tetragonal Ca3GaSn12 in P4/mmm was studied in r²SCAN, where its unscreened Drude ħω_p equals 4.89 eV, its smallest principal Drude plasma energy ħω_p equals 4.52 eV, its lowest plasmon energy ħω_pl equals 13.19 eV, its plasmonic figure of merit −ε′/ε″ at 633 nm equals 1.6, its solar absorptance of an opaque sample equals 17 % and its luminous transmittance T_lum for a 10 nm thin film equals 16 %. Within r²SCAN, cubic CoS2 in Pa-3 is found to have an unscreened Drude ħω_p of 2.52 eV, a solar absorptance of an opaque sample of 61 %, a luminous transmittance T_lum for a 10 nm thin film of 39 % and an average interband ε₂ between 800 and 2500 nm of 12. orthorhombic CaLaAuSi3 in Fmmm was studied in r²SCAN, where its unscreened Drude ħω_p equals 3.03 eV, its smallest principal Drude plasma energy ħω_p equals 2.62 eV, its lowest plasmon energy ħω_pl equals 13.65 eV, its solar absorptance of an opaque sample equals 55 %, its luminous transmittance T_lum for a 10 nm thin film equals 24 % and its width of the hyperbolic region equals 0.00 eV. Within r²SCAN, tetragonal La2ZrAg in P4/mmm is found to have an unscreened Drude ħω_p of 3.47 eV, a smallest principal Drude plasma energy ħω_p of 3.19 eV, a lowest plasmon energy ħω_pl of 11.18 eV, a plasmonic figure of merit −ε′/ε″ at 633 nm of 0.64, a solar absorptance of an opaque sample of 33 % and a luminous transmittance T_lum for a 10 nm thin film of 25 %. Zr3AuS in Cmcm was studied in r²SCAN, where its unscreened Drude ħω_p equals 2.85 eV, its smallest principal Drude plasma energy ħω_p equals 1.90 eV, its plasmonic figure of merit −ε′/ε″ at 633 nm equals 0.11, its solar absorptance of an opaque sample equals 43 %, its luminous transmittance T_lum for a 10 nm thin film equals 25 % and its average interband ε₂ between 800 and 2500 nm equals 35. Within r²SCAN, tetragonal CrFeRh4Ga2 in P4/mmm is found to have an unscreened Drude ħω_p of 1.95 eV, a smallest principal Drude plasma energy ħω_p of 1.87 eV, a lowest plasmon energy ħω_pl of 14.62 eV, a solar absorptance of an opaque sample of 45 %, a luminous transmittance T_lum for a 10 nm thin film of 18 % and a width of the hyperbolic region of 0.00 eV. monoclinic Ba2SrIn2 in C2/m was studied in r²SCAN, where its unscreened Drude ħω_p equals 2.02 eV, its smallest principal Drude plasma energy ħω_p equals 1.68 eV, its lowest plasmon energy ħω_pl equals 8.80 eV, its plasmonic figure of merit −ε′/ε″ at 633 nm equals 0.14, its solar absorptance of an opaque sample equals 47 % and its luminous transmittance T_lum for a 10 nm thin film equals 37 %. orthorhombic MgCoB4 in Pbam was studied in r²SCAN, where its unscreened Drude ħω_p equals 2.13 eV, its smallest principal Drude plasma energy ħω_p equals 1.63 eV, its lowest plasmon energy ħω_pl equals 22.73 eV, its solar absorptance of an opaque sample equals 57 %, its luminous transmittance T_lum for a 10 nm thin film equals 29 % and its width of the hyperbolic region equals 0.00 eV. Within r²SCAN, tetragonal TiCoPdZn in P4mm is found to have an unscreened Drude ħω_p of 4.36 eV, a smallest principal Drude plasma energy ħω_p of 3.54 eV, a lowest plasmon energy ħω_pl of 12.94 eV, a solar absorptance of an opaque sample of 46 %, a luminous transmittance T_lum for a 10 nm thin film of 22 % and a width of the hyperbolic region of 0.00 eV. Sc4Pd3Ge in R-3m was studied in r²SCAN, where its unscreened Drude ħω_p equals 4.79 eV, its smallest principal Drude plasma energy ħω_p equals 4.30 eV, its lowest plasmon energy ħω_pl equals 12.71 eV, its plasmonic figure of merit −ε′/ε″ at 633 nm equals 0.25, its solar absorptance of an opaque sample equals 45 % and its luminous transmittance T_lum for a 10 nm thin film equals 48 %. Within r²SCAN, tetragonal Ba4Mg3Al in P4/mmm is found to have an unscreened Drude ħω_p of 3.21 eV, a smallest principal Drude plasma energy ħω_p of 2.50 eV, a lowest plasmon energy ħω_pl of 8.51 eV, a plasmonic figure of merit −ε′/ε″ at 633 nm of 0.17, a solar absorptance of an opaque sample of 41 % and a luminous transmittance T_lum for a 10 nm thin film of 36 %. rhombohedral Pd3AgSb8 in R-3 was studied in r²SCAN, where its unscreened Drude ħω_p equals 3.27 eV, its lowest plasmon energy ħω_pl equals 15.69 eV, its plasmonic figure of merit −ε′/ε″ at 633 nm equals 0.05, its solar absorptance of an opaque sample equals 36 %, its luminous transmittance T_lum for a 10 nm thin film equals 14 % and its width of the hyperbolic region equals 0.00 eV.